{"formula": "BaSrHf2O6(001) slab", "sg": "I-42m", "case": "terminated by Hf2O4 over BaSrO2, from the bulk band edges", "xc": "HSE06", "CBM depth below vacuum [eV]": 0.9}